PBEsol run on ZrGe (space group P63/mmc), started as NiAs type finished: DOS near E_F (about ±0.2 eV) = 0.398 states/eV per atom, Fermi velocity averaged over the Fermi surface = 3.941 10⁵ m/s, Voigt–Reuss–Hill shear modulus = 47.60 GPa, Hill Young's modulus E_H = 125.1 GPa, ΔE relative to Pnma = 297.7 meV/atom, ν_VRH = 0.315
PBEsol+SOC run on tetragonal Sc4HfCd5 (space group P4/mmm) finished: DOS near E_F (about ±0.2 eV) = 1.067 states/eV per atom
HSEsol run on cubic Ba2IrPtSe6 (space group Fm-3m) (remark: doubtful) finished: DOS near E_F (about ±0.2 eV) = 0.759 states/eV per atom
r2SCAN run on Y2IrPd3 (space group R-3m), at 12 GPa finished: DOS near E_F (about ±0.2 eV) = 0.689 states/eV per atom